First-principles data

VRh2Sn (space group I4/mmm), (100) surface, 6.0 Å film by r2SCAN (remark: doubtful: it includes the strain energy of another functional's geometry) → surface energy per unit area 1.88 J/m2